the reaction SiH3Cl* → SiH2Cl* + H* on Sc/Si-terminated ScSi(010) (axes c < a < b)
functional: RPBE//rev-vdW-DF2
remark: a lower path, on which other bonds change too, may exist; it probably has a faster way to split; only an estimate, as no saddle converged
Ea from the adsorbed reactant: 0.49 eV
transition-state energy relative to the gas-phase reactant: -0.14 eV

the reaction Al(N(CH3)2)3* → Al(N(CH3)2)2* + N(CH3)2* on Al/Sc-terminated Al3Sc(111) precovered with 2.0 acac per nm², 2.03 nm² cell, acac: acetylacetonate
functional: optB88-vdW//rev-vdW-DF2
remark: the same calculation in rev-vdW-DF2 missed its lab check on clean surfaces' barriers; the layer rearranges into a higher form than its reference, and a lower one may exist
Ea from the adsorbed reactant: 0.79 eV

reaction Co(tmeda)Cl2* → Co(CH3N(CH3)CH2CHN(CH3)CH3)Cl2* + H* on Si-terminated CoSi2(111) precovered with 6.1 I per nm², 1.49 nm² cell, tmeda: tetramethylethylenediamine
functional: rev-vdW-DF2
remark: this method missed its lab check on clean surfaces' barriers; an adsorbed state may be short-lived; the barrier may be too high, as the path starts above the reactants' lowest state; the layer rearranges into a higher form than its reference, and a lower one may exist; the search may have missed a lower arrangement of the layer
Ea from the adsorbed reactant: 2.31 eV

reaction Rh(acac)(cod)* → Rh(cyclo[CCH2CH2CHCHCH2CH2CH])(acac)* + H* on Rh(211) precovered with 7.3 CO per nm², 1.78 nm² cell, acac: acetylacetonate, cod: 1,5-cyclooctadiene
functional: optB88-vdW//rev-vdW-DF2
remark: the same calculation in rev-vdW-DF2 missed its lab check on clean surfaces' barriers
Ea from the adsorbed reactant: 0.93 eV
transition-state energy relative to the gas-phase reactant: -1.29 eV
transition-state energy relative to that on the clean surface, both referenced to the gas phase: 1.90 eV